Calculated properties

(010)-oriented ordered In0.8Ga0.2As0.6Sb0.4 surface (Cm), slab thickness = 8.7 Å by SOGGA => electron affinity 3.84 eV